Calculations on Sr₄Cr₃O₁₀ [I4/mmm] ((001) biaxial strain, ε = +1.6%) with r2SCAN meta-GGA (remark: not the ground state) yield a net spin moment of 0.35 Bohr magnetons per atom.
Calculations on CaSb₂RuO₆ [R3] ([0001] axis strained uniaxially by -1.5%) with SevenNet-0 (machine-learned potential) yield a strain-induced change in total energy of 0.372 meV atom⁻¹ and a tension-positive uniaxial stress of -0.544 GPa.